DFT results

DFT-r2SCAN predicts that La5PSe4 (I4/mmm, #139) has a unit cell dimension a of 4.309 Å and a c-axis lattice parameter of 30.50 Å.
DFT-r2SCAN gives In4N3P (Pm) a unit cell dimension a of 6.010 Å, a unit cell dimension b of 3.682 Å and a c-axis lattice parameter of 6.432 Å.